DFT results

CaAsN [P2_1/m] | GGA-PBEsol | ΔE_f: -0.74 eV atom⁻¹
Au2Al [Cmmm] | PET-MAD-S 1.6 (machine-learned potential) | mean atomic volume: 16.6 Å^3/atom
MgNiO2 [P4/mmm] | r2SCAN meta-GGA | max. atomic spin moment m_s: 1.701 μ_B
FeCoSi2 [P4/mmm] | GGA-PBEsol | ΔE_f: -0.57 eV atom⁻¹
Sc2V2O7 [C2/m] | r2SCAN meta-GGA | computed band gap E_g: 0.46 eV
Y4AlGa3O12 [P-1] | r2SCAN meta-GGA | effective mass of electrons: 0.50 m_e
MoNi6In [P4/mmm] | GGA-PBEsol | ΔE_f: -0.10 eV atom⁻¹
Ta4Nb2C3 [P31m] | DFT-LDA (remark: doubtful: it includes the strain energy of another functional's geometry) | ΔE_f: -0.63 eV atom⁻¹